Calculated properties

| crystal | space group | functional | remark | net spin moment [μB/atom] |
|---|---|---|---|---|
| Gd1 Pt6 Tl1 | No. 225 | r2SCAN meta-GGA | - | 0.88 |
| Br1 Cd1 S2 Sb1 | No. 12 | GGA-PBE | - | 0.00 |
| Fe2 O5 V1 | No. 15 | PBE+U | - | 0.00 |
| Hg1 Rb2 S2 | No. 72 | r2SCAN meta-GGA | - | 0.00 |
| Ba3 Se7 Th1 | No. 44 | r2SCAN meta-GGA | - | 0.00 |
| Bi4 Ca2 I2 O7 | No. 8 | r2SCAN+rVV10 | - | 0.00 |
| F2 O3 V4 | No. 164 | r2SCAN+U+rVV10 | - | 0.00 |
| Cu5 Ga12 Gd2 | No. 139 | r2SCAN+rVV10 | the magnetic order is undecided | 0.75 |
| La1 Rh1 Sb1 | No. 62 | GGA-PBE | - | 0.00 |
| Pt2Al3 | P63/mmc | r2SCAN meta-GGA | - | 0.00 |
| Co3 Fe1 S4 Se4 | No. 146 | r2SCAN meta-GGA | - | 0.25 |
| CsCuWSe4 | P4/n | r2SCAN+rVV10 | - | 0.00 |
| LiLaTa2O7 | I-4m2 | r2SCAN meta-GGA | - | 0.00 |
| Fe3Co4Al | R-3m | r2SCAN meta-GGA | - | 1.87 |
| Ba1 Ga1 Sb1 | No. 63 | GGA-PBE | - | 0.00 |
| Gd1 N3 Se1 | No. 221 | r2SCAN meta-GGA | - | 1.36 |